Calculated properties

With LAK on r²SCAN geometries, we obtain for an O atom (bonded to 2 In and 2 Ga; to 2 In and 1 Ga without the defect; 2.66 Å from the defect) at an O vacancy holding one H (charge -1; as H on metal; the missing O was bonded to 2 In, 1 Ga and 1 Zn; nearest metals In at 1.9 Å, Ga at 1.9 Å, Zn at 2.0 Å, In at 2.7 Å and Ga at 3.6 Å) in amorphous InGaZnO4 cooled from the melt at 270 K/ps (remark: such values missed their lab check; a learned potential made the glass; it may ionize in a larger cell; metals trap two of the electrons, and in HSE06 such forms are almost never as stable as charge +1) a ¹⁷O C_Q of -2.10 MHz.

With r²SCAN-D4//rev-vdW-DF2, we obtain for the sublimation of solid AlCl3 to gaseous AlCl3 (layered, space group C2/m, Z = 2 per primitive cell) (remark: the same calculation in rev-vdW-DF2 missed its lab check on differences between like compounds) a magnitude of the static lattice energy (vibrations neglected) of 126.8 kJ mol⁻¹, an enthalpy of sublimation at 298 K of 122.5 kJ mol⁻¹ and a dispersion component (D4) of the static energy of sublimation of 30.4 kJ mol⁻¹.

With rev-vdW-DF2, we obtain for Si(CH3)(OC(CF3)(CHC(CF3)(O))) adsorbed on Cu(111) a net charge of the adsorbed species by Bader analysis of -0.64 e, an adsorption-induced work function change at a coverage of one adsorbate per 1.41 nm² of 0.08 eV and a highest-frequency harmonic mode of the adsorbate of 3079 1/cm.

With ωB97X-D3(BJ), we obtain for gaseous Fe(CO)3(NCMe)⁻ (doublet, anion of: (acetonitrile)tricarbonyliron) a largest ∠C–Fe–N of 117 degrees.

With r²SCAN on r²SCAN+rVV10 geometries, we obtain for a surface W atom (bonded to 10 W, and to F of the adsorbate; level with the adsorbate-free surface's top heavy atom; one of 4 alike) beside the adsorbed product of the step MoF6 → MoF5* + F* on bare W(110) (coverage 0.88 per nm²) (remark: the product may have lower forms) a ground-state partial charge on W from Bader analysis of 0.26 e, a Bader charge of W with the core hole (hole charge included) of -0.27 e and a max–min spread in initial-state W 4f7/2 chemical shifts among like atoms of 0.11 eV.

With HSE06 on r²SCAN geometries, we obtain for cubic gallium arsenide [No. 216] (constant hydrostatic P = 4 GPa, tension ∥ [100], other σij relaxed, σ and ε referenced to the state under P alone) (remark: not checked against measurements) an ideal tensile strength estimated at the r2SCAN peak strain of 24.6 GPa.

With r2SCAN, we obtain for As on Si's site next to interstitial C in diamond cubic Si [Fd-3m] (net spin 0 μB at charge +1 and 1 μB at charge 0, in a metastable form at charge 0) a mass-weighted displacement ΔQ between charge states +1 and 0 of 1.46 amu^½ Å and a ΔR_max between charge states +1 and 0 of 0.24 angstrom.

With r²SCAN+rVV10, we obtain for the reaction Si-C + HF → Si-F + H-C of one molecule with one Si-C bond in a-SiC:H (42 at.% H, Si40C44H60) (at one 1.9 Å bond picked for a low transition state, with the attacked Si bonded to 4 C, and the leaving C to 4 Si at angles of 84°, 104° and 136° to the bond, with the molecule beside it, before it reacts) (remark: the glass is a bond-switching model) a distance between the attacked Si and the leaving C of 1.90 angstrom, a distance between the attacked Si and the F of the molecule of 3.37 angstrom, a r(F_mol···H_transferred) of 0.96 angstrom and a distance between the leaving-group carbon and the transferring hydrogen of 4.33 angstrom.

With r²SCAN+rVV10, we obtain for single Fe atom on freestanding InSe monolayer with one Se vacancy in the top Se layer (at the global energy minimum) a height relative to the layer mid-plane (negative below) of 0.27 angstrom, an atoms-in-molecules (AIM) charge on Fe of -0.05 e, a Hirshfeld atomic spin moment, Fe of 2.15 μB, a total magnetic moment of 2 μB and a shortest Fe-In distance of 2.53 angstrom.

With CCSD(T)//ωB97X-D3(BJ), we obtain for the formation of the ZnI⁺/I⁻ ion pair in electron collisions with free ZnI2 molecules (remark: not checked against measurements) a thermodynamic threshold (T = 0 K) of 8.53 eV.

Calculations on H2S/bixbyite-Y2O3(111) (clean surface) (not dissociated, surface concentration 0.52E14 cm-2) with HSE06-D3//r²SCAN+rVV10 (remark: not checked against measurements; at best metastable, as a reacted form is lower in r2SCAN+rVV10) yield an adsorption energy, negative when adsorption is favourable of -0.50 eV.

Calculations on an In atom (bonded to 5 O; 2.63 Å from the defect) at interstitial H (charge -1; as a hydroxyl; nearest metals In at 2.6 Å, In at 2.6 Å, In at 2.8 Å, Zn at 3.1 Å and In at 3.2 Å) in amorphous In-Ga-Zn-O (In:Ga:Zn = 2:2:1) with LAK on r²SCAN geometries (remark: such values missed their lab check, which had only other elements; a learned potential made the glass; metals trap two of the electrons, and in HSE06 such forms are almost never as stable as charge +1; includes a lasting rearrangement of the glass) yield a ¹¹⁵In nuclear quadrupole coupling constant (C_Q) of -144 MHz.

With rev-vdW-DF2, we obtain for the reaction cyclo[CH(O)CH2CH2CHCHCH2CH2CH]* + O* → cyclo[CCH2CH2CH(O)CHCH2CH2CH]* + OH* on Rh(111) (remark: not checked against measurements) an energy of reaction with all species adsorbed separately of -0.16 eV.

Calculations on gaseous Cr(CO)5 (name: pentacarbonylchromium) with B2GP-PLYP-D3(BJ)//ωB97X-D3(BJ) yield a vertical ionization energy of 8.99 eV.

Calculations on orthorhombic Pd2SiY [No. 62] (r2SCAN-relaxed structure, c < b < a) with LAK yield a G/A (ballistic) across (001) of 0.175 ×10¹⁵ S/m², a G/A (ballistic) across (100) of 0.254 ×10¹⁵ S/m², a G/A (ballistic) across (010) of 0.346 ×10¹⁵ S/m², a G/A (ballistic) across (110) of 0.293 ×10¹⁵ S/m², a G/A (ballistic) across (101) of 0.214 ×10¹⁵ S/m² and a G/A (ballistic) across (011) of 0.254 ×10¹⁵ S/m².

Calculations on the redox pair [FeF2(H2O)4]⁺/[FeF2(H2O)4]⁰ (aqueous, n = 1) with ωB97M-V/SMD//B3LYP-D4 with 12 explicit outer waters (remark: the method's mean absolute error on like measurements is 0.19 V) yield a standard reduction potential vs. SHE of 0.73 V.